Calculated properties

a mean-field microkinetic model on r2SCAN+rVV10//rev-vdW-DF2 (worse than guessing on published processes) run on thermal ALD of ScSi on Sc/Si-terminated ScSi(010) (axes c < a < b) from ScCp2Cl, then Si3H8, doses: 10 Pa for 2 s then 100 Pa for 10 s, with 5 s purges (remark: this model missed its lab check; the model has no silicide that is richer in Si; the model has no sink for the precursor's carbon, so any that stays limits growth; no growth of ScSi; that may be false, as this functional puts deposition too far uphill) finished: net Sc growth per cycle (100 °C) = 0.00 atoms/nm²